DFT results

unsupported 6-cation-layer ZrO2 (101) slab cleaved from the tetragonal P42/nmc phase, Miller indices referred to a 3.6 × 3.6 × 5.2 Å cell, clean surfaces, 2 Gd substituting for Zr and 1 O vacancy per 45 Å² cell, dopants in the central layers / one-shot HSE06 on r2SCAN+rVV10 orbitals and geometries (remark: not checked against measurements; the doped film is only metastable) / doping reaction energy (reactant: bixbyite Gd2O3, by-product: monoclinic ZrO2): -0.223 eV per Gd
a free-standing (101) film of 6 cation layers cut from tetragonal (P42/nmc) Hf0.5Zr0.5O2, indexed on a 3.6 × 3.6 × 5.2 Å cell, Hf and Zr in alternate planes, bare, doped with 2 Gd for Hf and 1 O vacancy per 45 Å² cell, dopants in the middle layers / r2SCAN on r2SCAN+rVV10 geometries (remark: not checked against measurements; the doped film is only metastable) / doping reaction energy (reactant: bixbyite Gd2O3, by-product: monoclinic HfO2): -0.239 eV per Gd / absolute change in vacuum-level offset upon doping: 0.47 eV